1. scheelite-type YAsO4 [I41/a]: r2SCAN, under hydrostatic pressure bulk modulus K under hydrostatic loading 158 GPa
2. Cu2MgSiSe4 [Pmn2_1]: r2SCAN, under hydrostatic pressure bulk modulus K under hydrostatic loading 65 GPa